DFT results

SbAsF$_{8}$ (P1) was studied in r2SCAN+D3, where its formation energy equals -2.35 eV per atom.

Within r2SCAN meta-GGA, Ca$_{2}$IrAu (Fm-3m) is found to have a formation energy of -0.50 eV per atom.

Within r2SCAN meta-GGA, TaRuSb (F-43m) is found to have a formation energy of -0.47 eV per atom.

Within r2SCAN meta-GGA, KMnH$_{3}$ (Cmcm) is found to have a formation energy of -0.15 eV per atom.

Within r2SCAN meta-GGA, RbTbCdTe$_{3}$ (Cmcm) is found to have a formation energy of -1.29 eV per atom.

Within HSE06 hybrid DFT, KLiPO$_{3}$F (P6$_{3}$) is found to have a formation energy of -2.54 eV per atom.

Within r2SCAN+U, Fe$_{15}$MoO$_{24}$ (P-3m1) is found to have a formation energy of -1.66 eV per atom.

Within r2SCANh, Li4Br3Cl (Pm) is found to have a formation energy of -1.85 eV per atom.

Cs2MnPdCl6 (I4/mmm) was studied in PBE+U, where its formation energy equals -1.57 eV per atom.

Within r2SCAN meta-GGA, PtScN (P4/nmm) is found to have a formation energy of -1.25 eV per atom.

Zr$_{3}$Os$_{3}$BeSi$_{2}$ (P-62m) was studied in r2SCAN meta-GGA, where its formation energy equals -0.84 eV per atom.

Within r2SCAN meta-GGA, LiMgAuSn (F-43m) is found to have a formation energy of -0.32 eV per atom.